AM05 run on strontium metaplumbate [I4/mcm] (remark: doubtful: the gap is so narrow that the bands may be inverted) finished: hole mass (harmonic mean over directions) = 1.014 m_e
TASK run on CsGaPH [P3m1] finished: hole mass (harmonic mean over directions) = 0.923 m_e
optPBE-vdW run on Li2PbGeTe3Se [Cm] finished: hole mass (harmonic mean over directions) = 0.515 m_e
DFT (r2SCAN) run on In3Sc2YN6 [P3m1] finished: hole mass (harmonic mean over directions) = 0.432 m_e